At the r²SCAN+U+rVV10 level, I2 O1 V1 (space group Imm2, orthorhombic) (remark: the magnetic order is undecided) shows a magnetic moment per atom of 0.25 μB/atom. At the r²SCAN level, As1 O4 Sb1 (space group P2_1/m, monoclinic) shows a magnetic moment per atom of 0.00 μB/atom. According to r²SCAN+rVV10, AuCl (gold chloride) (space group Ibam, orthorhombic) has a calculated band gap Eg of 2.31 eV. According to r²SCAN+rVV10, Hg2 Mo1 P2 S2 (space group P3m1, trigonal) has a crystal density of 7.07 g/cm³, a decomposition energy ΔEd (compound minus competing phases) of 30 meV/atom and a cohesive energy (E_coh) of 3.36 eV/atom. At the r²SCAN+rVV10 level, C6 La2 Sb1 (space group R-3m, rhombohedral) shows a crystal density of 5.47 g/cm³, a cohesive energy (E_coh) of 6.83 eV/atom and a density of states at the Fermi level of 0.28 per eV per atom. According to r²SCAN, the Rb-Au compound RbAu (space group Cmcm, orthorhombic) has a crystal density of 6.51 g/cm³ and a cohesive energy (E_coh) of 2.41 eV/atom. Measurements on RbAu (CsCl type, Pm-3m) find a density of 6.78 g/cm³. According to r²SCAN, CsRbO (cesium rubidium oxide) (space group Pnma, orthorhombic) has an atomic volume of 31.8 Å3/atom. At the r²SCAN level, MnFe2Se4 (manganese iron selenide) (space group I-4, tetragonal) shows a crystal density of 4.65 g/cm³ and a cohesive energy (E_coh) of 3.74 eV/atom. According to HSE, BaC2 (barium carbide) (space group R-3m, rhombohedral) (ISPIN = 1) has a calculated band gap Eg of 3.82 eV. At the r²SCAN level, Pd3Pb2S2 (space group C2/m) shows a formation energy per atom of -0.48 eV/atom. According to r²SCAN, Tc4Al11 (space group C2/m) has a crystal density of 5.28 g/cm³, a decomposition energy ΔEd (compound minus competing phases) of 80 meV/atom, a cohesive energy (E_coh) of 4.73 eV/atom and a density of states at the Fermi level of 0.20 per eV per atom. At the r²SCAN level, an AuCu3-type YPd3(111) slab shows a surface energy of 1.49 J/m2.